At the r2SCAN+rVV10 level, a Si atom (bonded to 3 O and C) of intact adsorbed SiPh(OMe)3 on amorphous Al2O3 with a surface OH density of 7.2 nm⁻² (0.45 nm⁻² coverage) (remark: one small patch, and a learned potential made the glass; the surface is metastable, as it has a lower form) shows a d_min(Si–O) of 1.62 Å, a length of the longest silicon–oxygen bond of 1.70 Å, a Si-C bond distance of 1.84 Å and a z − z(top heavy atom of the adsorbate-free surface) of 0.9 Å.
At the r2SCAN+rVV10 level, a Si atom (in a molecule with no bond to the surface; bonded to 4 O) of intact adsorbed Si(OEt)4 on TMS-functionalized α-cristobalite SiO2(101) with 2.4 O-TMS and 2.4 OH per nm² (0.61 nm⁻² coverage) (remark: one of several forms of this termination) shows a d_min(Si–O) of 1.62 Å, a length of the longest silicon–oxygen bond of 1.63 Å and a z − z(top heavy atom of the adsorbate-free surface) of 0.6 Å.